{"compound": "calcium rhodium silicide (Ca2RhSi)", "space_group": "R3m, No. 160", "method": "r2SCAN+rVV10", "mean Bader basin volume (Ca) [Å³]": 26.9, "mean Bader basin volume (Rh) [Å³]": 33.7, "mean Bader basin volume (Si) [Å³]": 22.4}
{"compound": "strontium manganese bromide (SrMn3Br8)", "space_group": "R-3m, No. 166", "method": "r2SCAN+U+rVV10", "mean Bader basin volume (Sr) [Å³]": 18.3, "mean Bader basin volume (Mn) [Å³]": 12.7, "mean Bader basin volume (Br) [Å³]": 36.6}
{"compound": "intermetallic Os4Al13", "space_group": "C2/m, No. 12", "method": "r2SCAN", "mean Bader basin volume (Os) [Å³]": 41.0, "mean Bader basin volume (Al) [Å³]": 7.3}
{"compound": "actinium niobium oxide (AcNbO4)", "space_group": "I41/a, No. 88", "method": "r2SCAN", "mean Bader basin volume (Ac) [Å³]": 20.7, "mean Bader basin volume (Nb) [Å³]": 10.6, "mean Bader basin volume (O) [Å³]": 15.1}
{"compound": "intermetallic TaCo2Cu", "space_group": "P4/mmm, No. 123", "method": "r2SCAN", "mean Bader basin volume (Ta) [Å³]": 12.7, "mean Bader basin volume (Co) [Å³]": 12.1, "mean Bader basin volume (Cu) [Å³]": 11.6}
{"compound": "Ag2 As1 K4 P1", "space_group": "Amm2, No. 38", "method": "r2SCAN+rVV10", "mean Bader basin volume (K) [Å³]": 22.5, "mean Bader basin volume (Ag) [Å³]": 29.5, "mean Bader basin volume (As) [Å³]": 39.6, "mean Bader basin volume (P) [Å³]": 37.1}
{"compound": "intermetallic YRh3Sn2", "space_group": "P6mm, No. 183", "method": "r2SCAN", "mean Bader basin volume (Y) [Å³]": 17.1, "mean Bader basin volume (Rh) [Å³]": 20.3, "mean Bader basin volume (Sn) [Å³]": 19.9}
{"compound": "C11H7NO2", "space_group": "P-1", "method": "r2SCAN+rVV10", "mean Bader basin volume (C) [Å³]": 9.9, "mean Bader basin volume (H) [Å³]": 6.0, "mean Bader basin volume (O) [Å³]": 19.2, "mean Bader basin volume (N) [Å³]": 10.7}
{"compound": "strontium iron germanide (SrFeGe2)", "space_group": "P21/m, No. 11", "method": "r2SCAN", "mean Bader basin volume (Sr) [Å³]": 18.8, "mean Bader basin volume (Fe) [Å³]": 15.5, "mean Bader basin volume (Ge) [Å³]": 24.8}
{"compound": "intermetallic W3Mo", "space_group": "Cm, No. 8", "method": "r2SCAN", "mean Bader basin volume (W) [Å³]": 16.2, "mean Bader basin volume (Mo) [Å³]": 14.8}
{"compound": "pyrochlore Pr2Zr2O7", "method": "r2SCAN", "mean Bader basin volume (Pr) [Å³]": 17.1, "mean Bader basin volume (Zr) [Å³]": 10.1, "mean Bader basin volume (O) [Å³]": 14.5}
{"compound": "Pd2Cu5Ag", "space_group": "I4/mmm", "method": "r2SCAN", "mean Bader basin volume (Pd) [Å³]": 16.0, "mean Bader basin volume (Cu) [Å³]": 11.7, "mean Bader basin volume (Ag) [Å³]": 14.7}
{"compound": "Ni2Pd6Pt", "space_group": "C2/m", "method": "r2SCAN", "mean Bader basin volume (Ni) [Å³]": 10.9, "mean Bader basin volume (Pd) [Å³]": 14.8, "mean Bader basin volume (Pt) [Å³]": 17.0}
{"compound": "intermetallic Sc3Cu2In", "space_group": "P4/mmm, No. 123", "method": "r2SCAN", "mean Bader basin volume (Sc) [Å³]": 12.1, "mean Bader basin volume (Cu) [Å³]": 23.0, "mean Bader basin volume (In) [Å³]": 30.1}
{"compound": "intermetallic CaAg2Ga5", "space_group": "Immm, No. 71", "method": "r2SCAN", "mean Bader basin volume (Ca) [Å³]": 15.0, "mean Bader basin volume (Ag) [Å³]": 22.4, "mean Bader basin volume (Ga) [Å³]": 19.0}
{"compound": "Cs1 H8 N3", "space_group": "C2221, No. 20", "method": "r2SCAN+rVV10", "mean Bader basin volume (Cs) [Å³]": 34.1, "mean Bader basin volume (N) [Å³]": 19.3, "mean Bader basin volume (H) [Å³]": 4.5}